DFT results

| formula | symmetry | system | theory | remark | result |
|---|---|---|---|---|---|
| Nb5CrRuPd | Pmm2, #25 | - | PET-OMat-S (machine-learned potential) | - | Hill-averaged shear modulus G_H 85.49 GPa; VRH-averaged elastic modulus E 223.8 GPa; maximum zone-centre vibrational frequency of the computational cell 309.3 cm^-1; mixing energy relative to Cr6RuPd and Nb6RuPd in the Pm-3 structure 45.16 meV/atom; ν_H 0.309; isotropic aggregate V_P 5.847 km s⁻¹ |
| RhNi3Se8 | P-3m1, #164 | - | HSE06 | - | calculated electronic band gap 0.00 eV |
| NbS | P3m1 | V substituting for Nb, 1 in 18 | MS1 | doubtful: it includes the strain energy of another functional's geometry | ΔE_sub 0.20 eV |
| ScAgTe2 | P-421m, #113 | (1 0 0) facet, 13.4 Å thick | r²SCAN | - | calculated smallest valence-to-conduction band gap at the same k-point 0.720 eV |